Calculated properties

We ran DFT (r2SCAN) on manganese substituting for Sc at the Σ3 (112)[11̄0] symmetric tilt grain boundary in L1₂ Al₃Sc (solute coverage of 0.61 nm⁻²) (remark: not checked against measurements) and found that its energy of segregation from the same kind of site in bulk Al₃Sc to the most stable site (negative if bound) is -0.83 eV.